With DFT (PBE), we obtain for Mg₃N in P6₃22, #182 a density of states within about 0.2 eV of the Fermi energy of 0.414 states/eV per atom. With r2SCAN meta-GGA, we obtain for CaCu5-type YCu₅ a density of states within about 0.2 eV of the Fermi energy of 0.481 states/eV per atom. Calculations on AuCu3-type YIn₃ in Pm3̄m, #221 with DFT-LDA yield a density of states within about 0.2 eV of the Fermi energy of 0.438 states/eV per atom and an average Fermi velocity of 7.163 10⁵ m/s. Calculations on CaPd5 in P6/mmm with r2SCAN meta-GGA yield a density of states within about 0.2 eV of the Fermi energy of 0.852 states/eV per atom, a Drude plasma energy ħω_p averaged over directions of 5.042 eV, an unscreened plasma energy in the basal plane of 4.661 eV, an unscreened plasma frequency along c of 5.729 eV, an orientationally averaged ρλ figure of merit of 9.376 10⁻¹⁶ Ω m² and a bulk resistivity × MFP, basal plane of 11.88 10⁻¹⁶ Ω m². With rev-vdW-DF2, we obtain for TaPd₂ in Immm, #71 a density of states within about 0.2 eV of the Fermi energy of 0.597 states/eV per atom and an average Fermi velocity of 5.160 10⁵ m/s. Calculations on TiSiN in I-4m2 with r2SCAN+SOC yield a density of states within about 0.2 eV of the Fermi energy of 0.704 states/eV per atom. Calculations on α-Ca ((001) biaxial strain, ε = -3%) with DFT (PBEsol) yield a density of states within about 0.2 eV of the Fermi energy of 1.271 states/eV per atom, an average Fermi velocity of 3.530 10⁵ m/s, a Drude plasma energy ħω_p averaged over directions of 3.926 eV, an unscreened plasma energy in the basal plane of 3.948 eV, an unscreened plasma frequency along c of 3.883 eV and an orientationally averaged ρλ figure of merit of 12.21 10⁻¹⁶ Ω m². With DFT-LDA, we obtain for TiTaAg2 in P-6m2 (remark: doubtful: the average over energy may be far from the value at the Fermi level itself, and can even change the other way) a density of states within about 0.2 eV of the Fermi energy of 0.983 states/eV per atom. Calculations on body-centered cubic Ta with LAK yield a density of states within about 0.2 eV of the Fermi energy of 1.245 states/eV per atom and an average Fermi velocity of 5.862 10⁵ m/s. With DFT (PBEsol), we obtain for B2 RhAl in Pm3̄m, #221 a density of states within about 0.2 eV of the Fermi energy of 0.297 states/eV per atom, an average Fermi velocity of 5.380 10⁵ m/s, a Hill-averaged shear modulus GH of 100.0 GPa, a VRH Young's modulus of 259.4 GPa, an elastic constant C11 of 314.3 GPa and an elastic constant C12 of 162.5 GPa. With r2SCAN meta-GGA, we obtain for TaNbMoC2 in R3m a density of states within about 0.2 eV of the Fermi energy of 0.495 states/eV per atom, a Drude plasma energy ħω_p averaged over directions of 5.738 eV, an unscreened plasma energy in the basal plane of 5.339 eV, an unscreened plasma frequency along c of 6.461 eV, an orientationally averaged ρλ figure of merit of 8.790 10⁻¹⁶ Ω m² and a bulk resistivity × MFP, basal plane of 9.696 10⁻¹⁶ Ω m². Calculations on TiLi₂Al in Fm3̄m, #225 with DFT-LDA yield a density of states within about 0.2 eV of the Fermi energy of 0.580 states/eV per atom and an average Fermi velocity of 3.330 10⁵ m/s.